Calculated properties

## Zr2TaC3 (I4/mmm)
r2SCAN results
density of states within about 0.2 eV of the Fermi level: 0.211 states/eV per atom

## TiWPtCu (P4mm)
r²SCAN+SOC results
density of states within about 0.2 eV of the Fermi level: 0.889 states/eV per atom
mean Fermi velocity: 2.230 10⁵ m/s

## Sc3AgN (Pm-3m, no. 221)
LDA results
density of states within about 0.2 eV of the Fermi level: 1.410 states/eV per atom

## Ti3Sb (P63/mmc, no. 194)
BLYP results
density of states within about 0.2 eV of the Fermi level: 1.427 states/eV per atom

## Hf2TiCN2 (P-3m1)
r2SCAN results
density of states within about 0.2 eV of the Fermi level: 0.334 states/eV per atom
shear modulus (Hill average): 188.8 GPa
Young's modulus (Hill average): 458.2 GPa
elastic constant C11: 513.8 GPa
elastic constant C12: 137.8 GPa
elastic constant C13: 149.2 GPa

## SnH2 (I4/mmm)
LDA results
density of states within about 0.2 eV of the Fermi level: 0.222 states/eV per atom
mean Fermi velocity: 11.06 10⁵ m/s

## yttrium nickel borocarbide (YNi2B2C) (I4/mmm, no. 139), biaxial ε_∥ = -3%, (001) plane
PBE results
density of states within about 0.2 eV of the Fermi level: 0.486 states/eV per atom
energy relative to the unstrained cell: 19.88 meV/atom
mean in-plane stress, positive in tension: -10.72 GPa

## HfMoN (P3m1, no. 156)
PBE results
density of states within about 0.2 eV of the Fermi level: 0.307 states/eV per atom
mean Fermi velocity: 5.769 10⁵ m/s

## ZrWAl6 (P4/mmm)
PBEsol results
density of states within about 0.2 eV of the Fermi level: 0.373 states/eV per atom
shear modulus (Hill average): 92.41 GPa
Young's modulus (Hill average): 223.6 GPa
elastic constant C11: 211.7 GPa
elastic constant C12: 124.0 GPa
elastic constant C13: 55.30 GPa

## Pt (Fm-3m), at 10 GPa
WC results
density of states within about 0.2 eV of the Fermi level: 1.710 states/eV per atom
mean Fermi velocity: 4.492 10⁵ m/s
Drude plasma energy (mean over directions): 9.091 eV
resistivity times mean free path, ρλ (mean over directions): 3.396 10⁻¹⁶ Ω m²
expt.: Pt (Fm-3m) at ambient pressure: plasma energy 6.6 eV (300 K, infrared Drude fit)

## Sn2Cu (P-3m1, no. 164)
PBE results
density of states within about 0.2 eV of the Fermi level: 0.432 states/eV per atom
mean Fermi velocity: 10.94 10⁵ m/s

## ordered Zr0.25Ti0.75N (P4/mmm, no. 123)
r2SCAN results
density of states within about 0.2 eV of the Fermi level: 0.414 states/eV per atom

## TiMoCo6 (P-6m2, no. 187)
WC results
density of states within about 0.2 eV of the Fermi level: 0.914 states/eV per atom

## rock salt cadmium oxide, under 8 GPa pressure
PBE results
remark: doubtful
density of states within about 0.2 eV of the Fermi level: 0.037 states/eV per atom

## rutile iridium oxide, under 12 GPa pressure
r2SCAN results
density of states within about 0.2 eV of the Fermi level: 0.443 states/eV per atom

## WTaN2 (P3m1)
optB86b-vdW results
density of states within about 0.2 eV of the Fermi level: 0.765 states/eV per atom
mean Fermi velocity: 2.561 10⁵ m/s